DFT results

According to r2SCAN meta-GGA, a-Mo$_7$N$_3$ (remark: a learned potential made the glass; some cells are partly ordered) has a harmonic specific heat at 100 K of 0.156 J/g·K, a harmonic specific heat at 150 K of 0.213 J/g·K, a harmonic specific heat at 200 K of 0.250 J/g·K, a harmonic specific heat at 250 K of 0.275 J/g·K, a harmonic specific heat at room temperature of 0.293 J/g·K and a harmonic specific heat at 400 K of 0.314 J/g·K. At the r2SCAN+rVV10 level, a-Si–B–Al–O (27 at.% Si, 4.2 at.% B, 3.5 at.% Al and 65.4 at.% O) (remark: a learned potential made the glass; the cells have voids) shows a harmonic specific heat at 500 K of 0.995 J/g·K and a harmonic specific heat at 600 K of 1.06 J/g·K. According to r2SCAN+rVV10, a-GeSiAsSe (atomic ratio Ge:Si:As:Se = 11:10:17:62) (remark: a learned potential made the glass) has a harmonic specific heat at 500 K of 0.334 J/g·K and a harmonic specific heat at 600 K of 0.337 J/g·K. At the r2SCAN+rVV10 level, amorphous Si50Mg40Li10 oxide (remark: a learned potential made the glass) shows a harmonic specific heat at 100 K of 0.287 J/g·K, a harmonic specific heat at 150 K of 0.467 J/g·K, a harmonic specific heat at 200 K of 0.616 J/g·K, a harmonic specific heat at 250 K of 0.735 J/g·K, a harmonic specific heat at room temperature of 0.829 J/g·K and a harmonic specific heat at 400 K of 0.966 J/g·K. According to r2SCAN+rVV10, a-Ta–Zr–La–Te–O (5.2 at.% Ta, 4.9 at.% Zr, 1.6 at.% La, 20.9 at.% Te and 67.3 at.% O) (remark: a learned potential made the glass) has a harmonic specific heat at 100 K of 0.171 J/g·K, a harmonic specific heat at 150 K of 0.241 J/g·K, a harmonic specific heat at 200 K of 0.292 J/g·K, a harmonic specific heat at 250 K of 0.331 J/g·K, a harmonic specific heat at room temperature of 0.359 J/g·K and a harmonic specific heat at 400 K of 0.396 J/g·K. At the r2SCAN+rVV10 level, a-Zr–Sc–Hf–O–N (26.6 at.% Zr, 8.3 at.% Sc, 4.8 at.% Hf, 30.8 at.% O and 29.6 at.% N) (remark: a learned potential made the glass) shows a harmonic specific heat at 500 K of 0.490 J/g·K and a harmonic specific heat at 600 K of 0.507 J/g·K. According to r2SCAN+rVV10, amorphous Si48B18Zn18K16 oxide (remark: a learned potential made the glass; the cells have voids) has a harmonic specific heat at 500 K of 0.870 J/g·K and a harmonic specific heat at 600 K of 0.921 J/g·K. According to r2SCAN+rVV10, a-Ti–Si–O (30 at.% Ti, 3.3 at.% Si and 66.7 at.% O) (remark: a learned potential made the glass) has a harmonic specific heat at 500 K of 0.833 J/g·K and a harmonic specific heat at 600 K of 0.867 J/g·K. According to r2SCAN+rVV10, a-GaGeTeSe (atomic ratio Ga:Ge:Te:Se = 11:19:58:12) (remark: a learned potential made the glass) has a harmonic specific heat at 500 K of 0.235 J/g·K and a harmonic specific heat at 600 K of 0.236 J/g·K. According to r2SCAN meta-GGA, amorphous Fe69B17Co14 (remark: a learned potential made the glass) has a harmonic specific heat at 500 K of 0.484 J/g·K and a harmonic specific heat at 600 K of 0.492 J/g·K. At the r2SCAN+rVV10 level, a-Si–Te–O (3.3 at.% Si, 30 at.% Te and 66.7 at.% O) (remark: a learned potential made the glass) shows a harmonic specific heat at 500 K of 0.447 J/g·K and a harmonic specific heat at 600 K of 0.461 J/g·K. According to r2SCAN+rVV10, a-AsSbSe (atomic ratio As:Sb:Se = 11:42:47) (remark: a learned potential made the glass) has a harmonic specific heat at 100 K of 0.198 J/g·K, a harmonic specific heat at 150 K of 0.227 J/g·K, a harmonic specific heat at 200 K of 0.240 J/g·K, a harmonic specific heat at 250 K of 0.246 J/g·K, a harmonic specific heat at room temperature of 0.250 J/g·K and a harmonic specific heat at 400 K of 0.253 J/g·K. At the r2SCAN+rVV10 level, a-AsTe (atomic ratio As:Te = 19:81) (remark: a learned potential made the glass) shows a harmonic specific heat at 500 K of 0.210 J/g·K and a harmonic specific heat at 600 K of 0.211 J/g·K. At the r2SCAN+rVV10 level, amorphous Si57Ca22Al21 oxynitride with 21% N (remark: a learned potential made the glass) shows a harmonic specific heat at 100 K of 0.255 J/g·K, a harmonic specific heat at 150 K of 0.409 J/g·K, a harmonic specific heat at 200 K of 0.538 J/g·K, a harmonic specific heat at 250 K of 0.644 J/g·K, a harmonic specific heat at room temperature of 0.731 J/g·K and a harmonic specific heat at 400 K of 0.858 J/g·K. At the r2SCAN+rVV10 level, amorphous Si67C33 at 2.352 g/cm³ (remark: a learned potential made the glass) shows a harmonic specific heat at 100 K of 0.229 J/g·K, a harmonic specific heat at 150 K of 0.405 J/g·K, a harmonic specific heat at 200 K of 0.552 J/g·K, a harmonic specific heat at 250 K of 0.667 J/g·K, a harmonic specific heat at room temperature of 0.754 J/g·K and a harmonic specific heat at 400 K of 0.870 J/g·K. At the r2SCAN+rVV10 level, amorphous B40N29C26H5 at 2.965 g/cm³ (remark: a learned potential made the glass; the glass is under strong stress) shows a harmonic specific heat at 100 K of 0.0962 J/g·K, a harmonic specific heat at 150 K of 0.241 J/g·K, a harmonic specific heat at 200 K of 0.422 J/g·K, a harmonic specific heat at 250 K of 0.612 J/g·K, a harmonic specific heat at room temperature of 0.797 J/g·K and a harmonic specific heat at 400 K of 1.11 J/g·K. At the r2SCAN+rVV10 level, a-Al–Si–O (19 at.% Al, 17.5 at.% Si and 63.5 at.% O) (remark: a learned potential made the glass) shows a harmonic specific heat at 500 K of 0.992 J/g·K and a harmonic specific heat at 600 K of 1.05 J/g·K. According to r2SCAN+rVV10, a-SiB$_{0.857}$C (ρ = 2.308 g/cm³) (remark: a learned potential made the glass) has a harmonic specific heat at 100 K of 0.199 J/g·K, a harmonic specific heat at 150 K of 0.390 J/g·K, a harmonic specific heat at 200 K of 0.569 J/g·K, a harmonic specific heat at 250 K of 0.724 J/g·K, a harmonic specific heat at room temperature of 0.850 J/g·K and a harmonic specific heat at 400 K of 1.03 J/g·K. According to r2SCAN+rVV10, a-Ti–Zr–La–O (17.2 at.% Ti, 11 at.% Zr, 6.2 at.% La and 65.6 at.% O) (remark: a learned potential made the glass) has a harmonic specific heat at 500 K of 0.595 J/g·K and a harmonic specific heat at 600 K of 0.616 J/g·K. At the r2SCAN+rVV10 level, amorphous As13Se87 (remark: a learned potential made the glass) shows a harmonic specific heat at 500 K of 0.312 J/g·K and a harmonic specific heat at 600 K of 0.314 J/g·K. According to r2SCAN+rVV10, amorphous Y45Ta24Ti22Sc9 oxide (remark: a learned potential made the glass) has a harmonic specific heat at 500 K of 0.498 J/g·K and a harmonic specific heat at 600 K of 0.515 J/g·K. According to r2SCAN+rVV10, amorphous Si76P24 oxide (remark: a learned potential made the glass) has a harmonic specific heat at 500 K of 0.963 J/g·K and a harmonic specific heat at 600 K of 1.03 J/g·K. According to r2SCAN meta-GGA, FeB amorphous alloy (atomic ratio Fe:B = 86:14) (remark: a learned potential made the glass) has a harmonic specific heat at 100 K of 0.237 J/g·K, a harmonic specific heat at 150 K of 0.333 J/g·K, a harmonic specific heat at 200 K of 0.388 J/g·K, a harmonic specific heat at 250 K of 0.421 J/g·K, a harmonic specific heat at room temperature of 0.443 J/g·K and a harmonic specific heat at 400 K of 0.467 J/g·K. According to r2SCAN meta-GGA, Fe$_4$P amorphous alloy (remark: a learned potential made the glass) has a harmonic specific heat at 500 K of 0.472 J/g·K and a harmonic specific heat at 600 K of 0.478 J/g·K. At the r2SCAN+rVV10 level, a-InTeSe (atomic ratio In:Te:Se = 15:8:77) (remark: a learned potential made the glass) shows a harmonic specific heat at 100 K of 0.212 J/g·K, a harmonic specific heat at 150 K of 0.245 J/g·K, a harmonic specific heat at 200 K of 0.260 J/g·K, a harmonic specific heat at 250 K of 0.267 J/g·K, a harmonic specific heat at room temperature of 0.272 J/g·K and a harmonic specific heat at 400 K of 0.276 J/g·K. According to r2SCAN+rVV10, amorphous Sn51Ga39Zn10 oxide (remark: a learned potential made the glass) has a harmonic specific heat at 100 K of 0.173 J/g·K, a harmonic specific heat at 150 K of 0.259 J/g·K, a harmonic specific heat at 200 K of 0.327 J/g·K, a harmonic specific heat at 250 K of 0.379 J/g·K, a harmonic specific heat at room temperature of 0.417 J/g·K and a harmonic specific heat at 400 K of 0.466 J/g·K. At the r2SCAN+rVV10 level, a-La–Al–Zr–Hf–O (29 at.% La, 5.9 at.% Al, 2.3 at.% Zr, 2 at.% Hf and 60.9 at.% O) (remark: a learned potential made the glass) shows a harmonic specific heat at 100 K of 0.174 J/g·K, a harmonic specific heat at 150 K of 0.247 J/g·K, a harmonic specific heat at 200 K of 0.297 J/g·K, a harmonic specific heat at 250 K of 0.332 J/g·K, a harmonic specific heat at room temperature of 0.356 J/g·K and a harmonic specific heat at 400 K of 0.386 J/g·K. At the r2SCAN+rVV10 level, a-SiC:H (21 at.% Si, 72 at.% C and 7 at.% H, ρ = 1.979 g/cm³) (remark: a learned potential made the glass) shows a harmonic specific heat at 100 K of 0.205 J/g·K, a harmonic specific heat at 150 K of 0.370 J/g·K, a harmonic specific heat at 200 K of 0.529 J/g·K, a harmonic specific heat at 250 K of 0.672 J/g·K, a harmonic specific heat at room temperature of 0.799 J/g·K and a harmonic specific heat at 400 K of 1.01 J/g·K. According to r2SCAN+rVV10, a-B–Si–O–N (18.6 at.% B, 18.6 at.% Si, 57.7 at.% O and 5 at.% N) (remark: a learned potential made the glass) has a harmonic specific heat at 100 K of 0.292 J/g·K, a harmonic specific heat at 150 K of 0.444 J/g·K, a harmonic specific heat at 200 K of 0.578 J/g·K, a harmonic specific heat at 250 K of 0.695 J/g·K, a harmonic specific heat at room temperature of 0.796 J/g·K and a harmonic specific heat at 400 K of 0.958 J/g·K. According to r2SCAN+rVV10, amorphous Ti72Ta28 oxide (remark: a learned potential made the glass) has a harmonic specific heat at 500 K of 0.575 J/g·K and a harmonic specific heat at 600 K of 0.597 J/g·K. At the r2SCAN+rVV10 level, a-Zr–Al–O (22.4 at.% Zr, 13.1 at.% Al and 64.5 at.% O) (remark: a learned potential made the glass) shows a harmonic specific heat at 100 K of 0.184 J/g·K, a harmonic specific heat at 150 K of 0.301 J/g·K, a harmonic specific heat at 200 K of 0.396 J/g·K, a harmonic specific heat at 250 K of 0.469 J/g·K, a harmonic specific heat at room temperature of 0.524 J/g·K and a harmonic specific heat at 400 K of 0.595 J/g·K. At the r2SCAN+rVV10 level, a-In–Zn–O (28.7 at.% In, 14.1 at.% Zn and 57.2 at.% O) (remark: a learned potential made the glass) shows a harmonic specific heat at 100 K of 0.182 J/g·K, a harmonic specific heat at 150 K of 0.261 J/g·K, a harmonic specific heat at 200 K of 0.319 J/g·K, a harmonic specific heat at 250 K of 0.361 J/g·K, a harmonic specific heat at room temperature of 0.390 J/g·K and a harmonic specific heat at 400 K of 0.426 J/g·K.